{"compound": "BaGe₃", "space_group": "P6₃/mmc", "system": "r2SCAN lattice parameters and atomic positions", "method": "r2SCAN + Boltzmann transport with a constant relaxation time", "remark": "this method missed its lab check on Hall coefficients for a constant mean free path; so anisotropic that a polycrystal's value can lie far from the mean", "weak-field ordinary Hall coefficient at 295 K with the magnetic field along the a axis [×10⁻¹⁰ m³/C]": -0.738, "ordinary weak-field Hall coefficient at 295 K with the field along the c axis (negative for electron-like carriers) [×10⁻¹⁰ m³/C]": -24.1, "orientation-averaged normal Hall coefficient at 295 K (low field, negative for n-type conduction) [×10⁻¹⁰ m³/C]": -8.53}
{"compound": "AuTe2I", "space_group": "Pmma", "system": "r2SCAN structure, axes b < c < a", "method": "r2SCAN+SOC + Boltzmann transport with a constant relaxation time", "remark": "the same calculation in r2SCAN missed its lab check on Hall coefficients for a constant mean free path; without dispersion, so weakly bound layers or chains may lie too far apart; its Fermi surface is small, so slight doping could change this greatly; so anisotropic that a polycrystal's value can lie far from the mean", "weak-field ordinary Hall coefficient at 295 K with the magnetic field along the a axis [×10⁻¹⁰ m³/C]": 80.6, "low-field Hall coefficient R0 for H ∥ b at T = 295 K [×10⁻¹⁰ m³/C]": -391, "ordinary weak-field Hall coefficient at 295 K with the field along the c axis (negative for electron-like carriers) [×10⁻¹⁰ m³/C]": -88.9, "orientation-averaged normal Hall coefficient at 295 K (low field, negative for n-type conduction) [×10⁻¹⁰ m³/C]": -133}
{"compound": "Au₃In₂", "space_group": "P3̄m1", "system": "r2SCAN lattice parameters and atomic positions", "method": "PBEsol + Boltzmann transport with a constant mean free path", "remark": "the same calculation in r2SCAN missed its lab check; the lattice has imaginary phonons at 295 K in one or more functionals", "weak-field ordinary Hall coefficient at 295 K with the magnetic field along the a axis [×10⁻¹⁰ m³/C]": 0.531, "ordinary weak-field Hall coefficient at 295 K with the field along the c axis (negative for electron-like carriers) [×10⁻¹⁰ m³/C]": 0.860, "orientation-averaged normal Hall coefficient at 295 K (low field, negative for n-type conduction) [×10⁻¹⁰ m³/C]": 0.641}
{"compound": "TaN", "space_group": "P6̄2m", "system": "r2SCAN lattice parameters and atomic positions", "method": "r2SCAN+SOC + Boltzmann transport with a constant mean free path", "remark": "the same calculation in r2SCAN missed its lab check; the mean Hall coefficient's sign depends on the scattering that is assumed", "weak-field ordinary Hall coefficient at 295 K with the magnetic field along the a axis [×10⁻¹⁰ m³/C]": -0.543, "ordinary weak-field Hall coefficient at 295 K with the field along the c axis (negative for electron-like carriers) [×10⁻¹⁰ m³/C]": -3.18, "orientation-averaged normal Hall coefficient at 295 K (low field, negative for n-type conduction) [×10⁻¹⁰ m³/C]": -1.42}
{"compound": "Pd₇Ga₃", "space_group": "C2/m", "system": "r²SCAN geometry, b < c < a setting", "method": "PBEsol + Boltzmann transport with a constant relaxation time", "remark": "the same calculation in r2SCAN missed its lab check on Hall coefficients for a constant mean free path; so anisotropic that a polycrystal's value can lie far from the mean", "orientation-averaged normal Hall coefficient at 295 K (low field, negative for n-type conduction) [×10⁻¹⁰ m³/C]": 1.03}
{"compound": "Lu₅Ni₂In₄", "space_group": "Pbam", "system": "r²SCAN meta-GGA geometry, axes labelled b, a, c from longest to shortest", "method": "HSE06 + Boltzmann transport with a constant mean free path", "remark": "the same calculation in r2SCAN missed its lab check; so anisotropic that a polycrystal's value can lie far from the mean", "weak-field ordinary Hall coefficient at 295 K with the magnetic field along the a axis [×10⁻¹⁰ m³/C]": -1.68, "low-field Hall coefficient R0 for H ∥ b at T = 295 K [×10⁻¹⁰ m³/C]": 0.893, "ordinary weak-field Hall coefficient at 295 K with the field along the c axis (negative for electron-like carriers) [×10⁻¹⁰ m³/C]": -11.8, "orientation-averaged normal Hall coefficient at 295 K (low field, negative for n-type conduction) [×10⁻¹⁰ m³/C]": -4.21}
{"compound": "NbIr", "space_group": "Pmma", "system": "r2SCAN structure, axes b < c < a", "method": "r2SCAN+SOC + Boltzmann transport with a constant relaxation time", "remark": "the same calculation in r2SCAN missed its lab check on Hall coefficients for a constant mean free path", "weak-field ordinary Hall coefficient at 295 K with the magnetic field along the a axis [×10⁻¹⁰ m³/C]": 1.21, "low-field Hall coefficient R0 for H ∥ b at T = 295 K [×10⁻¹⁰ m³/C]": 1.50, "ordinary weak-field Hall coefficient at 295 K with the field along the c axis (negative for electron-like carriers) [×10⁻¹⁰ m³/C]": 1.10, "orientation-averaged normal Hall coefficient at 295 K (low field, negative for n-type conduction) [×10⁻¹⁰ m³/C]": 1.27}
{"compound": "TaRh₂", "space_group": "Pnma", "system": "r²SCAN geometry, b < a < c setting", "method": "LAK + Boltzmann transport with a constant mean free path", "remark": "the same calculation in r2SCAN missed its lab check", "weak-field ordinary Hall coefficient at 295 K with the magnetic field along the a axis [×10⁻¹⁰ m³/C]": 2.31, "low-field Hall coefficient R0 for H ∥ b at T = 295 K [×10⁻¹⁰ m³/C]": 9.34, "ordinary weak-field Hall coefficient at 295 K with the field along the c axis (negative for electron-like carriers) [×10⁻¹⁰ m³/C]": 16.7, "orientation-averaged normal Hall coefficient at 295 K (low field, negative for n-type conduction) [×10⁻¹⁰ m³/C]": 9.46}
{"compound": "HfNiGe", "space_group": "Pnma", "system": "r2SCAN structure, axes b < a < c", "method": "r2SCAN + Boltzmann transport with a constant mean free path", "remark": "this method missed its lab check; the bands' parts of the mean Hall coefficient nearly cancel, so unequal scattering could change even its sign; so anisotropic that a polycrystal's value can lie far from the mean", "weak-field ordinary Hall coefficient at 295 K with the magnetic field along the a axis [×10⁻¹⁰ m³/C]": -157, "low-field Hall coefficient R0 for H ∥ b at T = 295 K [×10⁻¹⁰ m³/C]": 3.21, "ordinary weak-field Hall coefficient at 295 K with the field along the c axis (negative for electron-like carriers) [×10⁻¹⁰ m³/C]": 102, "orientation-averaged normal Hall coefficient at 295 K (low field, negative for n-type conduction) [×10⁻¹⁰ m³/C]": -17.4}
{"compound": "Sc5Re2C7", "space_group": "Cmmm", "system": "r2SCAN structure, axes c < a < b", "method": "r2SCAN + Boltzmann transport with a constant mean free path", "remark": "this method missed its lab check; a component's sign depends on the scattering that is assumed; so anisotropic that a polycrystal's value can lie far from the mean", "weak-field ordinary Hall coefficient at 295 K with the magnetic field along the a axis [×10⁻¹⁰ m³/C]": 6.57, "low-field Hall coefficient R0 for H ∥ b at T = 295 K [×10⁻¹⁰ m³/C]": -2.69, "ordinary weak-field Hall coefficient at 295 K with the field along the c axis (negative for electron-like carriers) [×10⁻¹⁰ m³/C]": 14.0, "orientation-averaged normal Hall coefficient at 295 K (low field, negative for n-type conduction) [×10⁻¹⁰ m³/C]": 5.95}
{"compound": "ZrRhP", "space_group": "Pnma", "system": "r²SCAN geometry, b < a < c setting", "method": "PBEsol + Boltzmann transport with a constant mean free path", "remark": "the same calculation in r2SCAN missed its lab check; the mean Hall coefficient's sign depends on the scattering that is assumed", "weak-field ordinary Hall coefficient at 295 K with the magnetic field along the a axis [×10⁻¹⁰ m³/C]": 9.11, "low-field Hall coefficient R0 for H ∥ b at T = 295 K [×10⁻¹⁰ m³/C]": 21.9, "ordinary weak-field Hall coefficient at 295 K with the field along the c axis (negative for electron-like carriers) [×10⁻¹⁰ m³/C]": 88.6, "orientation-averaged normal Hall coefficient at 295 K (low field, negative for n-type conduction) [×10⁻¹⁰ m³/C]": 39.9}
{"compound": "Au3Cd5", "space_group": "I4/mcm", "system": "r2SCAN structure", "method": "r2SCAN+SOC + Boltzmann transport with a constant relaxation time", "remark": "the same calculation in r2SCAN missed its lab check on Hall coefficients for a constant mean free path", "weak-field ordinary Hall coefficient at 295 K with the magnetic field along the a axis [×10⁻¹⁰ m³/C]": -4.41, "ordinary weak-field Hall coefficient at 295 K with the field along the c axis (negative for electron-like carriers) [×10⁻¹⁰ m³/C]": -7.96, "orientation-averaged normal Hall coefficient at 295 K (low field, negative for n-type conduction) [×10⁻¹⁰ m³/C]": -5.59}
{"compound": "Ni3Sn-type La3Al", "space_group": "P63/mmc", "system": "r2SCAN structure", "method": "r2SCAN + Boltzmann transport with a constant mean free path", "remark": "this method missed its lab check; a component's sign depends on the scattering that is assumed", "weak-field ordinary Hall coefficient at 295 K with the magnetic field along the a axis [×10⁻¹⁰ m³/C]": -0.400, "ordinary weak-field Hall coefficient at 295 K with the field along the c axis (negative for electron-like carriers) [×10⁻¹⁰ m³/C]": -2.71, "orientation-averaged normal Hall coefficient at 295 K (low field, negative for n-type conduction) [×10⁻¹⁰ m³/C]": -1.17}
{"compound": "D022 Al₃Ta", "space_group": "I4/mmm", "system": "r2SCAN lattice parameters and atomic positions", "method": "HSE06 + Boltzmann transport with a constant relaxation time", "remark": "the same calculation in r2SCAN missed its lab check on Hall coefficients for a constant mean free path; the mean Hall coefficient's sign depends on the scattering that is assumed", "weak-field ordinary Hall coefficient at 295 K with the magnetic field along the a axis [×10⁻¹⁰ m³/C]": -55.7, "ordinary weak-field Hall coefficient at 295 K with the field along the c axis (negative for electron-like carriers) [×10⁻¹⁰ m³/C]": 47.9, "orientation-averaged normal Hall coefficient at 295 K (low field, negative for n-type conduction) [×10⁻¹⁰ m³/C]": -21.2}
{"compound": "YZnGe", "space_group": "P6₃/mmc", "system": "r2SCAN lattice parameters and atomic positions", "method": "HSE06 + Boltzmann transport with a constant mean free path", "remark": "the same calculation in r2SCAN missed its lab check; the mean Hall coefficient's sign depends on the scattering that is assumed", "weak-field ordinary Hall coefficient at 295 K with the magnetic field along the a axis [×10⁻¹⁰ m³/C]": -7.21, "ordinary weak-field Hall coefficient at 295 K with the field along the c axis (negative for electron-like carriers) [×10⁻¹⁰ m³/C]": -4.05, "orientation-averaged normal Hall coefficient at 295 K (low field, negative for n-type conduction) [×10⁻¹⁰ m³/C]": -6.16}
{"compound": "L10 PtHg", "method": "r2SCAN + Boltzmann transport with electron-phonon scattering", "remark": "this method missed its lab check on Hall coefficients for a constant mean free path", "weak-field ordinary Hall coefficient at 295 K with the magnetic field along the a axis [×10⁻¹⁰ m³/C]": -0.713, "ordinary weak-field Hall coefficient at 295 K with the field along the c axis (negative for electron-like carriers) [×10⁻¹⁰ m³/C]": 0.646, "orientation-averaged normal Hall coefficient at 295 K (low field, negative for n-type conduction) [×10⁻¹⁰ m³/C]": -0.260, "μ_Hall (295 K, e-ph scattering only, from direction-averaged quantities) [cm²/Vs]": 5.8}